Computed values

SnZn2SiO6 (R3), (0001) biaxial strain, ε = +2.4% by GGA-PBEsol -> cell volume per atom 10.5 A^3/atom